r²SCAN run on wurtzite BeO (P63mc), F on O's site next to a vacancy of O, charge +1 (remark: such values missed their lab check, which had only other elements) finished: initial-state Be 1s binding-energy shift from the perfect crystal (one atom 1.2 Å from the defect's centre) = 1.26 eV, initial-state Be 1s binding-energy shift from the perfect crystal (one atom 1.9 Å from the defect's centre) = 1.13 eV, initial-state Be 1s binding-energy shift from the perfect crystal (mean over 2 atoms 2.1 Å from the defect's centre) = 0.86 eV, initial-state Be 1s binding-energy shift from the perfect crystal (mean over 2 atoms 2.7 Å from the defect's centre) = 1.11 eV, initial-state Be 1s binding-energy shift from the perfect crystal (one atom 2.9 Å from the defect's centre) = 0.71 eV